Cl at the (11-22)[1-100] symmetric tilt grain boundary in hcp Ru, one solute atom per 0.95 nm² by DFT (PBEsol) (remark: the same calculation in r2SCAN missed its lab check) → minimum segregation energy over all sites, relative to a substitutional site in bulk Ru (negative if bound) -0.88 eV